Calculated properties

r2SCAN run on ZrS, (10-10) film, about 12 Å thick, with Se for the outermost S finished: E_vac − EF = 3.87 eV
PBEsol run on In2N6Sc3Y (100) surface (space group No. 12), film 9.8 angstroms in thickness finished: E_vac − EF = 4.18 eV
PBE run on AgAl3 (010) surface (space group No. 13), film 11.5 angstroms in thickness finished: E_vac − EF = 4.20 eV
vdW-DF run on Ti2CN (space group R-3m), (11-20) surface, 6.1 Å film finished: E_vac − EF = 3.43 eV
LDA run on 4H-Ge (space group P63/mmc), (0001) surface, 19.7 Å film, hydrogen-capped finished: E_vac − EF = 4.34 eV
LDA run on GeSiW (100) surface (space group No. 72), film 4.0 angstroms in thickness finished: E_vac − EF = 4.99 eV
PW91 run on NiAs-type NiSe (10-10) surface, film 6.3 angstroms in thickness finished: E_vac − EF = 4.98 eV
PBE run on In2Ir (010) surface (space group No. 70), film 10.0 angstroms in thickness finished: E_vac − EF = 4.25 eV
LDA run on BaSi2, (11-20)-oriented film, ≈10 Å thick, Ba → Sr substitution at the outermost Ba sites finished: E_vac − EF = 3.74 eV
PW91 run on orthorhombic B2Ru (100) surface, film 4.3 angstroms in thickness finished: E_vac − EF = 4.94 eV
PBE run on AuCuSb2, (10-10)-oriented film, thickness t ≈ 11 Å finished: E_vac − EF = 4.34 eV
PBEsol run on B2CoFe (100) surface (space group No. 31), film 7.5 angstroms in thickness finished: E_vac − EF = 5.15 eV